Simulation summary

NpCr₂Ge₂ in Immm
functional: DFT-r2SCAN
electrons per atom (filled shells, Ge 4s): 1.3
band centre from the Fermi level (filled shells, Ge 4s): -9.00 eV
electrons per atom (filled shells, Ge 4p): 3.0
band centre from the Fermi level (filled shells, Ge 4p): -2.93 eV

CDW phase of 1T-titanium(IV) selenide
functional: r2SCAN+rVV10
electrons per atom (filled shells, Ti 3d): 2.7
band centre from the Fermi level (filled shells, Ti 3d): -2.94 eV
electrons per atom (filled shells, Se 4p): 4.5
band centre from the Fermi level (filled shells, Se 4p): -2.96 eV

Ni₂ZnGa in P4/mmm
functional: DFT-r2SCAN
electrons per atom (filled shells, Ni 3d): 9.0
band centre from the Fermi level (filled shells, Ni 3d): -2.03 eV
electrons per atom (filled shells, Zn 3d): 10
band centre from the Fermi level (filled shells, Zn 3d): -7.53 eV
electrons per atom (filled shells, Ga 4s): 1.2
band centre from the Fermi level (filled shells, Ga 4s): -7.82 eV

Sr₈In₃ in P-1
functional: DFT-r2SCAN
electrons per atom (filled shells, In 5s): 1.6
band centre from the Fermi level (filled shells, In 5s): -5.10 eV
electrons per atom (filled shells, In 5p): 3.8
band centre from the Fermi level (filled shells, In 5p): -0.97 eV